GW (G₀W₀@r²SCAN) run on In₂VO₄(PO₄) (space group No. 38) finished: calculated band gap = 5.42 eV